First-principles data

compound; symmetry; system; lab value; theory; result
rock-salt lead selenide; Fm-3m, No. 225; (110) face, 8.8 Å film; PbSe (Fm-3m): electron affinity = 4.2 eV; hybrid DFT (HSE06); CBM depth below vacuum 3.38 eV
monoclinic WMo6; C2/m, No. 12; -; -; PET-MAD-S 1.6 (machine-learned potential); "G_H 102.1 GPa; Young's modulus E in the Hill approximation 258.2 GPa; Poisson's ratio (Hill) 0.264; polycrystalline longitudinal sound velocity 5.293 km s⁻¹; transverse acoustic velocity v_T in polycrystalline form 2.998 km s⁻¹; Debye temperature from elastic wave velocities 395.1 K"
triclinic Mg4SnGeSi2N8; P1, No. 1; -; -; DFT (r2SCAN); "highest Gamma-point phonon wavenumber of the calculated cell 890.2 cm-1; alloy formation enthalpy from the P21 parent compounds Mg2GeSiN4 and Mg2SnSiN4 5.589 meV per atom"
bcc vanadium; -; (110) face, 8.4 Å film; V (Im-3m): work function = 4.44 eV (contact potential); DFT (r2SCAN); WF 4.90 eV